| crystal | symmetry | theory | remark | net magnetic moment [μB per atom] | measured |
|---|---|---|---|---|---|
| LiCrGe2O6 pyroxene | - | revPBE+D3 | in its own antiferromagnetic order | 0.00 | - |
| ferrous sulfate | Pnma | r²SCAN+D3 | D3 may have made this false; in its own antiferromagnetic order | 0.00 | - |
| CsCl-type HfRu | - | OFR2 | - | 0.00 | - |
| dicobalt boride | I4/mcm | revPBE+D3 | - | 0.64 | saturation moment per atom 0.507 μB (printed per 3d atom) |
| titanium dibromide | P-3m1 | revTPSS | it relaxed far from the starting structure; in its own antiferromagnetic order | 0.00 | - |
| Ce3Pd3Bi4 | I-43d | SCAN | - | 0.00 | - |
| iron pyroborate | P-1 | BLYP | in its own antiferromagnetic order | 0.00 | - |
| hexagonal vanadium diboride | - | optB88-vdW | - | 0.00 | - |
| Mn2SiO4 | Pnma | HSE06 | in its own antiferromagnetic order | 0.00 | - |
| T′-phase neodymium cuprate | - | AM05 | 4f moments left out | 0.00 | - |
| TlCr5Se8 | C2/m | PBE+U | - | 1.07 | - |
| gadolinium cuprate | I4/mmm | r2SCAN | in its own antiferromagnetic order | 0.00 | - |
| hexagonal vanadium disilicide | - | AM05 | - | 0.00 | - |
| KYbSiS4 | P2_1 | PBE | - | 0.14 | - |
| red bronze KMo3O9 | C2/m | HSE06+D3 | - | 0.00 | - |
| MnGeP2 | I-42d | r2SCAN | in its own antiferromagnetic order | 0.00 | - |